| Formula | System | Functional | Remark | Result |
|---|---|---|---|---|
| an isolated pair of neutral Zn and Tl atoms | lowest electronic state found, head-on collision, by centre-of-mass energy | scalar-relativistic PBE0 | not checked against measurements; lacks spin-orbit coupling, which matters here | distance of closest approach r0 at E = 1 eV 2.174 angstrom; distance of closest approach r0 at E = 3 eV 1.966 angstrom; distance of closest approach r0 at E = 10 eV 1.694 angstrom; distance of closest approach r0 at E = 30 eV 1.436 angstrom; distance of closest approach r0 at E = 100 eV 1.158 angstrom |
| neutral Ne atom interacting with a neutral Zr atom in vacuum | lowest-energy state found, zero impact parameter, as a function of c.m. collision energy | scalar-relativistic LDA | not checked against measurements | distance of closest approach r0 at E = 1000 eV 0.4662 angstrom; distance of closest approach r0 at E = 3000 eV 0.3048 angstrom |
| neutral Mo atom interacting with a neutral Sn atom in vacuum | lowest-energy state found, zero impact parameter, as a function of c.m. collision energy | scalar-relativistic r2SCAN | not checked against measurements | distance of closest approach r0 at E = 1000 eV 0.702 angstrom; distance of closest approach r0 at E = 3000 eV 0.501 angstrom |
| neutral Ne atom interacting with a neutral Hg atom in vacuum | lowest-energy state found, zero impact parameter, as a function of c.m. collision energy | scalar-relativistic PBE0 | not checked against measurements | distance of closest approach r0 at E = 1000 eV 0.533 angstrom; distance of closest approach r0 at E = 3000 eV 0.3639 angstrom |
| neutral S atom interacting with a neutral Re atom in vacuum | lowest-energy state found, zero impact parameter, as a function of c.m. collision energy | scalar-relativistic ωB97M-V | not checked against measurements | distance of closest approach r0 at E = 300 eV 0.819 angstrom; distance of closest approach r0 at E = 1000 eV 0.583 angstrom; distance of closest approach r0 at E = 3000 eV 0.412 angstrom |
| neutral Mg atom interacting with a neutral Cr atom in vacuum | lowest-energy state found, zero impact parameter, as a function of c.m. collision energy | scalar-relativistic PBE0 | not checked against measurements | distance of closest approach r0 at E = 1 eV 2.109 angstrom; distance of closest approach r0 at E = 3 eV 1.851 angstrom; distance of closest approach r0 at E = 10 eV 1.492 angstrom; distance of closest approach r0 at E = 30 eV 1.183 angstrom; distance of closest approach r0 at E = 100 eV 0.897 angstrom; distance of closest approach r0 at E = 300 eV 0.633 angstrom |
| an isolated pair of neutral Si and Ga atoms | lowest electronic state found, head-on collision, by centre-of-mass energy | scalar-relativistic ωB97M-V | not checked against measurements | distance of closest approach r0 at E = 1000 eV 0.4728 angstrom; distance of closest approach r0 at E = 3000 eV 0.3151 angstrom |
| neutral Li atom interacting with a neutral Nb atom in vacuum | lowest-energy state found, zero impact parameter, as a function of c.m. collision energy | scalar-relativistic LDA | not checked against measurements | distance of closest approach r0 at E = 1 eV 1.697 angstrom; distance of closest approach r0 at E = 3 eV 1.483 angstrom; distance of closest approach r0 at E = 10 eV 1.201 angstrom; distance of closest approach r0 at E = 30 eV 0.968 angstrom; distance of closest approach r0 at E = 100 eV 0.708 angstrom; distance of closest approach r0 at E = 300 eV 0.4991 angstrom |
| neutral Mn atom interacting with a neutral Hf atom in vacuum | lowest-energy state found, zero impact parameter, as a function of c.m. collision energy | scalar-relativistic r2SCAN | not checked against measurements | distance of closest approach r0 at E = 300 eV 0.831 angstrom; distance of closest approach r0 at E = 1000 eV 0.627 angstrom; distance of closest approach r0 at E = 3000 eV 0.4541 angstrom |
| neutral Ni atom interacting with a neutral Tl atom in vacuum | lowest-energy state found, zero impact parameter, as a function of c.m. collision energy | scalar-relativistic CCSD(T) | not checked against measurements; lacks spin-orbit coupling, which matters here; less sure, as one determinant describes the pair poorly | distance of closest approach r0 at E = 30 eV 1.408 angstrom |
| an isolated pair of neutral Ar and Ga atoms | lowest electronic state found, head-on collision, by centre-of-mass energy | scalar-relativistic ωB97M-V | not checked against measurements | distance of closest approach r0 at E = 1 eV 2.263 angstrom; distance of closest approach r0 at E = 3 eV 1.929 angstrom; distance of closest approach r0 at E = 10 eV 1.580 angstrom; distance of closest approach r0 at E = 30 eV 1.288 angstrom; distance of closest approach r0 at E = 100 eV 0.978 angstrom; distance of closest approach r0 at E = 300 eV 0.723 angstrom |
| an isolated pair of neutral Os and Pt atoms | lowest electronic state found, head-on collision, by centre-of-mass energy | scalar-relativistic Hartree-Fock | not checked against measurements | distance of closest approach r0 at E = 1000 eV 0.776 angstrom; distance of closest approach r0 at E = 3000 eV 0.587 angstrom |
| neutral Al atom interacting with a neutral Ar atom in vacuum | lowest-energy state found, zero impact parameter, as a function of c.m. collision energy | scalar-relativistic Hartree-Fock | not checked against measurements | distance of closest approach r0 at E = 1 eV 2.366 angstrom; distance of closest approach r0 at E = 3 eV 1.928 angstrom; distance of closest approach r0 at E = 10 eV 1.548 angstrom; distance of closest approach r0 at E = 30 eV 1.254 angstrom; distance of closest approach r0 at E = 100 eV 0.924 angstrom; distance of closest approach r0 at E = 300 eV 0.638 angstrom |
| neutral Re atom interacting with a neutral Pb atom in vacuum | lowest-energy state found, zero impact parameter, as a function of c.m. collision energy | scalar-relativistic Hartree-Fock | not checked against measurements; lacks spin-orbit coupling, which matters here | distance of closest approach r0 at E = 1 eV 2.303 angstrom; distance of closest approach r0 at E = 3 eV 2.155 angstrom; distance of closest approach r0 at E = 10 eV 1.902 angstrom; distance of closest approach r0 at E = 30 eV 1.629 angstrom; distance of closest approach r0 at E = 100 eV 1.312 angstrom |
| neutral Zr atom interacting with a neutral La atom in vacuum | lowest-energy state found, zero impact parameter, as a function of c.m. collision energy | scalar-relativistic r2SCAN | not checked against measurements; r2SCAN's free Zr atom has a configuration that isn't the lowest in CCSD(T); r2SCAN's free La atom has a configuration that isn't the lowest in CCSD(T) | distance of closest approach r0 at E = 1 eV 1.959 angstrom; distance of closest approach r0 at E = 3 eV 1.884 angstrom; distance of closest approach r0 at E = 10 eV 1.725 angstrom; distance of closest approach r0 at E = 30 eV 1.513 angstrom; distance of closest approach r0 at E = 100 eV 1.235 angstrom |
| neutral Mo atom interacting with a neutral Pd atom in vacuum | lowest-energy state found, zero impact parameter, as a function of c.m. collision energy | scalar-relativistic ωB97M-V | not checked against measurements | distance of closest approach r0 at E = 1 eV 1.950 angstrom; distance of closest approach r0 at E = 3 eV 1.825 angstrom; distance of closest approach r0 at E = 10 eV 1.614 angstrom; distance of closest approach r0 at E = 30 eV 1.387 angstrom; distance of closest approach r0 at E = 100 eV 1.137 angstrom; distance of closest approach r0 at E = 300 eV 0.914 angstrom |